First-principles data

According to DFT-HSE06, a hydrogen interstitial next to a carbon atom occupying an oxygen lattice site in baddeleyite-type HfO₂ (charge 0, spin 1/2, on the O site with 3 Hf at a mean 2.08 Å, about C1 symmetry, nucleus: H with 1 C at 1.10 Å and 1 Hf at 2.24 Å, part of the defect, 1.1 Å from the atom with the most spin) (remark: this charge is never the stable one) has an A_iso(¹H) of -35.6 MHz, a ¹H anisotropic hyperfine constant b (A∥ = a + 2b) of -16.1 MHz, an integrated spin magnetization in the atom's Voronoi volume of 0.064 electrons, an integrated s spin density inside the atomic PAW sphere of -0.009 electrons and a p-orbital spin population in the atom's PAW sphere of 0.006 electrons. According to DD-PBE0 on HSE06 geometries, interstitial F next to interstitial H in wurtzite GaN [P63mc] (charge +1, spin 1/2, about C1 symmetry, nucleus: H with 1 N at 1.02 Å, part of the defect, 1.02 Å from the atom with the most spin) (remark: a lower, rearranged state exists) has an A_iso(¹H) of -48.6 MHz, a ¹H anisotropic hyperfine constant b (A∥ = a + 2b) of 27.2 MHz and an integrated spin magnetization in the atom's Voronoi volume of 0.047 electrons. At the r2SCAN on HSE06 geometries level, a hydrogen interstitial next to a fluorine interstitial in alpha-quartz SiO₂ [P3₂21] (charge -1, spin 1/2, about C1 symmetry, nucleus: H with 1 Si at 2.18 Å and 3 O at 2.29 to 2.43 Å, part of the defect and with the most spin) (remark: this charge is never the stable one) shows an A_iso(¹H) of 1397 MHz, a ¹H anisotropic hyperfine constant b (A∥ = a + 2b) of 3.18 MHz and an integrated spin magnetization in the atom's Voronoi volume of 0.795 electrons. According to DD-PBE0 on HSE06 geometries, C on Si's site next to interstitial H in β-Si3N4 [P63/m] (charge 0, spin 1/2, about Cs symmetry, nucleus: H with 1 N at 1.00 Å, part of the defect, 1.88 Å from the atom with the most spin) (remark: this charge is never the stable one) has an A_iso(¹H) of 0.53 MHz, a ¹H anisotropic hyperfine constant b (A∥ = a + 2b) of 8.32 MHz and an integrated spin magnetization in the atom's Voronoi volume of 0.016 electrons. According to r2SCAN on HSE06 geometries, a hydrogen interstitial in w-AlN (charge 0, spin 1/2, about C3v symmetry, nucleus: H with 3 Al at 1.97 Å and 3 N at 2.10 to 2.11 Å, part of the defect and with the most spin) (remark: this charge is never the stable one) has an A_iso(¹H) of 1162 MHz, a ¹H anisotropic hyperfine constant b (A∥ = a + 2b) of 0.10 MHz and an integrated spin magnetization in the atom's Voronoi volume of 0.525 electrons. At the DD-PBE0 on HSE06 geometries level, a hydrogen interstitial next to a vacancy in diamond cubic Si (charge 0, spin 1/2, about Cs symmetry, nucleus: H with 1 Si at 1.49 Å, part of the defect, 2.85 Å from the atom with the most spin) shows an A_iso(¹H) of 1.20 MHz, a ¹H anisotropic hyperfine constant b (A∥ = a + 2b) of 3.56 MHz and an integrated spin magnetization in the atom's Voronoi volume of 0.046 electrons. At the DFT-HSE06 level, a hydrogen interstitial in ZB GaAs (charge 0, spin 1/2, about C3v symmetry, nucleus: H with 1 Ga at 1.68 Å and 1 As at 1.71 Å, part of the defect, 1.71 Å from the atom with the most spin) (remark: this charge is never the stable one) shows an A_iso(¹H) of 6.64 MHz, a ¹H anisotropic hyperfine constant b (A∥ = a + 2b) of 17.2 MHz, an integrated spin magnetization in the atom's Voronoi volume of 0.145 electrons, an integrated s spin density inside the atomic PAW sphere of 0.002 electrons and a p-orbital spin population in the atom's PAW sphere of 0.010 electrons. At the r2SCAN on HSE06 geometries level, a hydrogen interstitial next to a fluorine atom occupying an oxygen lattice site in α-Al₂O₃ [R3̄c] (charge +1, spin 1/2, about C1 symmetry, nucleus: H with 2 Al at 1.93 to 2.02 Å, 5 O at 1.99 to 2.06 Å and 1 F at 2.01 Å, part of the defect and with the most spin) (remark: this charge is never the stable one) shows an A_iso(¹H) of 1426 MHz, a ¹H anisotropic hyperfine constant b (A∥ = a + 2b) of 8.35 MHz and an integrated spin magnetization in the atom's Voronoi volume of 0.657 electrons. At the r2SCAN on HSE06 geometries level, a hydrogen interstitial next to a strontium-site vacancy in tetragonal SrTiO₃ (charge 0, spin 1/2, about C1 symmetry, nucleus: H with 1 O at 0.97 Å, part of the defect, 3.6 Å from the atom with the most spin) (remark: this charge is never the stable one; some of the distortion may be the host's own) shows an A_iso(¹H) of 0.01 MHz, a ¹H anisotropic hyperfine constant b (A∥ = a + 2b) of 1.23 MHz and an integrated spin magnetization in the atom's Voronoi volume of -0.001 electrons. At the r2SCAN on HSE06 geometries level, a hydrogen interstitial next to a germanium-site vacancy in argutite (GeO₂) (charge -2, spin 1/2, about Cs symmetry, nucleus: H with 1 O at 0.98 Å, part of the defect, 2.95 Å from the atom with the most spin) shows an A_iso(¹H) of 0.03 MHz, a ¹H anisotropic hyperfine constant b (A∥ = a + 2b) of 2.09 MHz and an integrated spin magnetization in the atom's Voronoi volume of -0.001 electrons. According to r2SCAN on HSE06 geometries, a hydrogen interstitial next to a silicon-site vacancy in zinc blende Si₀.₅Ge₀.₅ [F4̄3m] (an ordered alloy, charge -2, spin 1/2, about Cs symmetry, nucleus: H with 1 Ge at 1.54 Å, part of the defect, 2.69 Å from the atom with the most spin) has an A_iso(¹H) of 0.03 MHz, a ¹H anisotropic hyperfine constant b (A∥ = a + 2b) of -1.68 MHz and an integrated spin magnetization in the atom's Voronoi volume of 0.029 electrons. According to r2SCAN on HSE06 geometries, an oxygen interstitial next to a hydrogen interstitial in 4H-SiC [P6₃mc] (4H polytype, charge 0, spin 1/2, about C1 symmetry, nucleus: H with 1 C at 1.09 Å, part of the defect, 2.24 Å from the atom with the most spin) (remark: this charge is never the stable one) has an A_iso(¹H) of -0.80 MHz, a ¹H anisotropic hyperfine constant b (A∥ = a + 2b) of 1.53 MHz and an integrated spin magnetization in the atom's Voronoi volume of 0.010 electrons.